DFT results

| Formula | Space group | Theory | Result |
|---|---|---|---|
| Cr₄Si₂O₇Cl₂ | Pc | r²SCAN+U | Cl 3p PDOS per atom integrated over occupied states 5.6; normalized first moment of the occupied Cl 3p projected density of states about the VBM -3.75 eV |
| Ti₃NbPt₁₂ | P4/mmm | DFT (r2SCAN) | Ti 3d PDOS per atom integrated over occupied states 2.7; occupied Ti 3d band centre relative to E_F -3.59 eV; Nb 4d PDOS per atom integrated over occupied states 4.1; occupied Nb 4d band centre relative to E_F -4.30 eV; Pt 5d PDOS per atom integrated over occupied states 8.9; occupied Pt 5d band centre relative to E_F -4.35 eV |
| C₁₈H₂₈N₂O₉ | C2 | r²SCAN+rVV10 | N 2p PDOS per atom integrated over occupied states 3.9; normalized first moment of the occupied N 2p projected density of states about the VBM -7.04 eV |
| Sc₂Tl | P6₃/mmc | DFT (r2SCAN) | Sc 3d PDOS per atom integrated over occupied states 1.8; occupied Sc 3d band centre relative to E_F -1.26 eV; Tl 6s PDOS per atom integrated over occupied states 1.4; occupied Tl 6s band centre relative to E_F -7.24 eV; Tl 6p PDOS per atom integrated over occupied states 2.9; occupied Tl 6p band centre relative to E_F -1.95 eV |
| ScPdPtCu | F4̄3m | DFT (r2SCAN) | Sc 3d PDOS per atom integrated over occupied states 1.8; occupied Sc 3d band centre relative to E_F -3.20 eV; Pd 4d PDOS per atom integrated over occupied states 9.4; occupied Pd 4d band centre relative to E_F -3.39 eV; Pt 5d PDOS per atom integrated over occupied states 9.1; occupied Pt 5d band centre relative to E_F -3.62 eV |
| Cu₃MgV₄O₁₄ | P1 | r²SCAN+U | Cu 3d PDOS per atom integrated over occupied states 9.1; normalized first moment of the occupied Cu 3d projected density of states about the VBM -3.14 eV; V 3d PDOS per atom integrated over occupied states 2.9; normalized first moment of the occupied V 3d projected density of states about the VBM -3.39 eV; O 2p PDOS per atom integrated over occupied states 4.9; normalized first moment of the occupied O 2p projected density of states about the VBM -2.53 eV |
| Ag₂AuIn | I4/mmm | DFT (r2SCAN) | In 5p PDOS per atom integrated over occupied states 2.5; occupied In 5p band centre relative to E_F -3.69 eV |
| BaSrMgSbAs | Cmc21 | r²SCAN+rVV10 | As 4s PDOS per atom integrated over occupied states 1.8; normalized first moment of the occupied As 4s projected density of states about the VBM -9.80 eV; As 4p PDOS per atom integrated over occupied states 4.9; normalized first moment of the occupied As 4p projected density of states about the VBM -1.66 eV |